- Sr4IrAu (P4/mmm): r2SCAN mean density of states in a window of roughly ±0.2 eV centred on EF 0.209 states/eV per atom
- Zr2Co3Si4 (Cmce), (110)-oriented surface, 7.2 Å film: HSE12 mean density of states in a window of roughly ±0.2 eV centred on EF 0.306 states/eV per atom
- Sc5Si2Te2, (001)-oriented film, about 11 Å thick (on the ordered crystal's own axes), with Ga for the outermost Sc: PBEsol mean density of states in a window of roughly ±0.2 eV centred on EF 0.756 states/eV per atom
- FeCo5Ni2 (I4/mmm), (100)-oriented surface, 3.5 Å film: PBEsol mean density of states in a window of roughly ±0.2 eV centred on EF 1.302 states/eV per atom, largest on-site spin moment 2.869 Bohr magnetons
- PdZn3 (Pm-3m), (111)-oriented surface, 6.6 Å film: WC (remark: doubtful) mean density of states in a window of roughly ±0.2 eV centred on EF 0.417 states/eV per atom
- YCuPb (P6_3mc), (10-10)-oriented surface, 3.9 Å film: r2SCAN+rVV10 mean density of states in a window of roughly ±0.2 eV centred on EF 0.685 states/eV per atom
- Pt3Zn2 (P4/mmm), (110) surface, 6.0 Å film: PBEsol (remark: doubtful) mean density of states in a window of roughly ±0.2 eV centred on EF 0.595 states/eV per atom
- IrCo3Te8 (C2/m), ultrathin sheet, 2 layers: HISS mean density of states in a window of roughly ±0.2 eV centred on EF 0.296 states/eV per atom
- MgIrZn, (110)-oriented film, about 9 Å thick, with In for the outermost Mg: r2SCAN-L mean density of states in a window of roughly ±0.2 eV centred on EF 0.549 states/eV per atom
- PtPd (P-6m2), (11-20) surface, 9.5 Å film: HSE12 (remark: doubtful) mean density of states in a window of roughly ±0.2 eV centred on EF 0.942 states/eV per atom
- SrAuP, (100) film, about 8 Å thick (on the ordered crystal's own axes), with Hg for the outermost Au: r2SCAN mean density of states in a window of roughly ±0.2 eV centred on EF 0.438 states/eV per atom
- V5GaAl2 (I4/mmm), (100)-oriented surface, 3.7 Å film: LDA mean density of states in a window of roughly ±0.2 eV centred on EF 1.272 states/eV per atom
- NiIn2 (Fddd), (010) surface, 11.7 Å film: HSE06 mean density of states in a window of roughly ±0.2 eV centred on EF 0.344 states/eV per atom
- CuGe3As4 (Pmn2_1), (010)-oriented surface, 13.3 Å film: PBEsol mean density of states in a window of roughly ±0.2 eV centred on EF 0.358 states/eV per atom
- alpha-neptunium, (001)-oriented surface, 5.9 Å film: PBEsol mean density of states in a window of roughly ±0.2 eV centred on EF 2.759 states/eV per atom
- La2RhAs2 (P6_3/mmc): rev-vdW-DF2 mean density of states in a window of roughly ±0.2 eV centred on EF 0.683 states/eV per atom
- CaPd2In7 (I4/mmm): PBEsol mean density of states in a window of roughly ±0.2 eV centred on EF 0.353 states/eV per atom, Hill-averaged shear modulus GH 28.19 GPa, VRH Young's modulus 74.16 GPa, single-crystal elastic constant C11 111.3 GPa, single-crystal elastic constant C12 36.90 GPa, single-crystal elastic constant C13 49.68 GPa
- YbRu2Si2, (100)-oriented film, about 8 Å thick: LDA mean density of states in a window of roughly ±0.2 eV centred on EF 0.589 states/eV per atom
- Hf4Ru3Ir (I4/mmm), (100)-oriented surface, 9.1 Å film: HSE06 mean density of states in a window of roughly ±0.2 eV centred on EF 0.400 states/eV per atom
- VCo3 (P63/mmc), (0001) surface, 18.0 Å film: r2SCAN (remark: doubtful) mean density of states in a window of roughly ±0.2 eV centred on EF 0.629 states/eV per atom, spin polarization near EF -87.57 %, largest on-site spin moment 1.743 Bohr magnetons
- YSc2Al (P4mm): PBEsol mean density of states in a window of roughly ±0.2 eV centred on EF 1.147 states/eV per atom, avg. Fermi velocity vF 2.109 10⁵ m/s, Hill-averaged shear modulus GH 31.68 GPa, VRH Young's modulus 80.81 GPa, single-crystal elastic constant C11 95.71 GPa, single-crystal elastic constant C12 26.45 GPa
- V2IrC (P63/mmc): HSE06 mean density of states in a window of roughly ±0.2 eV centred on EF 0.450 states/eV per atom
- AuAg4 (I4/m): WC mean density of states in a window of roughly ±0.2 eV centred on EF 0.263 states/eV per atom
- Ag3Sn (Imm2), (100) surface, 6.3 Å film: PBEsol mean density of states in a window of roughly ±0.2 eV centred on EF 0.313 states/eV per atom
- Y8InSe4 (I4/m), (101) surface, 11.3 Å film: HISS mean density of states in a window of roughly ±0.2 eV centred on EF 0.519 states/eV per atom
- lanthanum platinum borocarbide (LaPt2B2C) (I4/mmm), (100)-oriented surface, 9.6 Å film: HSE06 mean density of states in a window of roughly ±0.2 eV centred on EF 0.298 states/eV per atom
- Sc2Ti2CBi2, (001)-oriented film, about 15 Å thick (on the ordered crystal's own axes), with Hf for the outermost Sc: PBEsol mean density of states in a window of roughly ±0.2 eV centred on EF 0.713 states/eV per atom
- YScSe2 (R3m), (11-20) surface, 7.6 Å film: r2SCAN+SOC mean density of states in a window of roughly ±0.2 eV centred on EF 0.636 states/eV per atom
- WPt8 (I4/mmm): optPBE-vdW mean density of states in a window of roughly ±0.2 eV centred on EF 0.915 states/eV per atom
- Au2Ag3Zn6 (C2/m), (100) surface, 12.5 Å film: PBEsol mean density of states in a window of roughly ±0.2 eV centred on EF 0.285 states/eV per atom
- YHfP2 (R-3m): PBEsol mean density of states in a window of roughly ±0.2 eV centred on EF 0.349 states/eV per atom, avg. Fermi velocity vF 6.897 10⁵ m/s, Hill-averaged shear modulus GH 76.38 GPa, VRH Young's modulus 189.3 GPa, single-crystal elastic constant C11 217.1 GPa, single-crystal elastic constant C12 58.66 GPa
- Ta2W (Cmcm), (001)-oriented surface, 9.2 Å film: mBEEF mean density of states in a window of roughly ±0.2 eV centred on EF 0.927 states/eV per atom